DFT results

IrNaS2 [P6_3/mmc] / r²SCAN / density: 6.405 g/cm³ / mean distance to the nearest neighbour: 2.527 Å / lattice constant a: 3.642 Å / lattice constant c: 12.61 Å / mean distance from the Na site to its 6 nearest neighbours: 2.892 Å
La6AsP3 [Cm] / r²SCAN / density: 5.066 g/cm³ / mean distance to the nearest neighbour: 2.940 Å / lattice constant a: 22.11 Å / lattice constant b: 4.262 Å / lattice constant c: 7.384 Å / β of the conventional cell: 109.3 °